First-principles data

Compound; Space group; System; Theory; Remark; Result
CrCoPd6; P4/mmm; -; PET-OMat-S (machine-learned potential); not the ground state; min. optical phonon freq. at Γ (imag. as negative) 54.79 cm⁻¹
C4Se6; P2_1/c; -; HSE06+D3(BJ); -; calculated electronic band gap 1.8 eV
C7H8N4Te; P2_1; -; HSEsol; -; calculated electronic band gap 2.4 eV
SrGaTaS5; C2/c; -; mBEEF; -; calculated smallest direct gap 0.485 eV
BeAl2SiN4; I-42m; -; r²SCAN; -; V/N 9 Å³ per atom
VPt2S6; R-3; spins alternating (0001) planes; r2SCAN+rVV10; -; "maximum spin magnetic moment on a single atom 1.392 Bohr magnetons; relative energy vs. FM start 10.55 meV per V atom"
LuAlTa2O8; P2; -; PBE0; -; "onset of the high-absorption region (α ≥ 10/μm) 6.631 eV; 589 nm reflectivity 12.25 %; index of refraction n for 589 nm light 2.077; extinction coefficient at 589 nm 0.000; index of refraction n for 193 nm light 2.787; extinction coefficient at 193 nm 0.033"
BiInSb2Te6; C2; C2 order with 54% unlike pairs; GGA-PBEsol; -; "density of states within about 0.4 eV of the Fermi energy 0.450 states/eV per atom; energy relative to the Imm2 ordering with 67% unlike pairs -1.290 meV/atom"
CdSnO3 (cadmium metastannate); R32; R3 order with 75% unlike pairs; HISS; doubtful: it includes the strain energy of another functional's geometry; energy relative to the R-3 ordering with 25% unlike pairs 48.33 meV/atom
Sn2H2Cl4; P2_1/c; -; r2SCAN+rVV10; -; V/N 25 Å³ per atom
Ni3AuCu2Sn2; Amm2; -; r²SCAN; -; "cell parameter a 4.290 Å; b 5.631 Å; lattice parameter c 9.366 Å; D_calc 10.83 g/cm3; average nearest-neighbor distance ⟨dNN⟩ 2.586 Å; minimum first-shell coordination distance d_min of Cu 2.519 Å"
Ca7Sb3O2; I4/mmm; -; GGA-PBEsol; -; "single-crystal elastic constant C33 55.24 GPa; single-crystal elastic constant C44 31.90 GPa; ν (Hill average) 0.265; isotropic aggregate VP 4.763 km s⁻¹; speed of sound (shear waves, polycrystal) 2.692 km s⁻¹; θD from elastic constants 311.0 K"
WSn2S4Se2; C2/m; -; rVV10; -; average distance from the W site to its 6 nearest neighbors 2.508 Å
C3H3BrN2O3; P2_1/m; at 4 GPa; rVV10; -; calculated smallest direct gap 2.552 eV
In5N2PAs2; R3m; -; GGA-PBEsol; -; heat of formation 0.1 eV atom⁻¹
Ba2Cu6In; P-3m1; -; r²SCAN; -; density of states within about 0.2 eV of the Fermi energy 0.482 states/eV per atom